According to PBE0, Al_{Hf}-Sn_{Hf} in monoclinic hafnium dioxide in P2₁/c, no. 14 has a binding energy (positive if they attract) (Al_Hf(0) + Sn_Hf(0) → Al_Hf–Sn_Hf(0)) of 0.07 eV, a binding energy (positive if they attract) (Al_Hf(-1) + Sn_Hf(0) → Al_Hf–Sn_Hf(-1)) of 0.09 eV and a binding energy (positive if they attract) (Al_Hf(-1) + Sn_Hf(-2) → Al_Hf–Sn_Hf(-3)) of 0.24 eV.